Crystal & Space group & System & Method & Remark & Result \\
\hline
unsupported 6-cation-layer Hf0.5Zr0.5O2 (001) slab cleaved from the monoclinic P21/c phase & - & alternate Hf and Zr planes, 2×1 cell, no passivation, 1 Ca for Hf and 1 V_O per 53 Å² of cell area, dopants in the topmost cation layer of the face with the lower vacuum level before doping & one-shot HSE06 on r²SCAN+rVV10 orbitals and geometries & not checked against measurements & Ca incorporation energy per Ca (rock-salt CaO in, monoclinic HfO2 out) -0.818 eV per Ca \\
AlMo3 & Pm-3n, no. 223 & Mn substituting for Al & DFT (r2SCAN) & - & Mn Bader charge 0.18 e; Mn site moment, m(Mn) 3.34 μB; relaxation volume 0.2 Å3; d_min(Mn-Mo) 2.76 Å \\
lead grain-boundary diffusion along the CSL Σ5 (310)[001] symmetric tilt boundary in face-centred cubic rhodium & - & - & DFT (r2SCAN) & this method missed its lab check; may depend on the cell's width & activation energy difference relative to bulk diffusion, along the easiest direction -1.09 eV; segregation-corrected activation energy difference, Qgb + E_seg − Q_bulk (easiest direction) -2.14 eV \\
rock salt AlN with Sr on 12.5% of the cation sites and Hf on 12.5% of the cation sites & - & stress-free, one quasi-random Al36Sr6Hf6N48 cell & r²SCAN+rVV10 & - & mean Bader charge on Al atoms 2.50 e; mean Bader charge on Hf atoms 2.39 e; mean Bader charge on Sr atoms 1.39 e; mean Bader charge on N atoms -2.35 e \\
antipolar orthorhombic (Pbca) ZrO2 with S on 3.12% of the anion sites & - & stress-free, Zr32O62S2 cell & HSE06 on r²SCAN+rVV10 geometries & not checked against measurements & shift of the highest occupied level from its position in the polar Pca2_1 phase, using anion alignment -0.82 eV; conduction-band offset relative to the polar Pca21 phase (anion-aligned) -0.13 eV \\
BaF2 & Fm-3m, no. 225 & cubic fluorite, shear plane (111), shear direction [11-2], all other σij = 0 & DFT (r2SCAN) & not checked against measurements; in r2SCAN an instability sets in before the peak; the crystal gives way abruptly & engineering shear strain γm corresponding to the stress maximum 35 % \\
alpha-Al2O3 & R-3c, no. 167 & complex of a vacant Al site and Ga substituting for Al, charge -2, spin 1/2, about C1 symmetry, nucleus: Al with 6 O at 1.90 to 1.94 Å, part of the defect, 3.79 Å from the atom with the most spin & PBEsol on HSE06 geometries & - & ²⁷Al nuclear quadrupole coupling constant (NQCC) 3.84 MHz; atomic spin population (Voronoi partitioning) 0.000 electrons \\
amorphous indium gallium zinc oxide with an atomic ratio of In:Ga:Zn = 2:3:1 & - & O atom (bonded to 1 In and 2 Ga; to 3 Ga without the defect; 3.76 Å from the defect) at interstitial H (charge -1; as a hydroxyl; nearest metals Ga at 2.1 Å, Ga at 2.3 Å, In at 2.4 Å, Zn at 2.7 Å and Zn at 3.2 Å) & HSE06 on r²SCAN geometries & such values missed their lab check; a learned potential made the glass; the structure isn't a minimum in HSE06; metals trap two of the electrons, and in HSE06 such forms are almost never as stable as charge +1 & ¹⁷O C_Q 4.90 MHz \\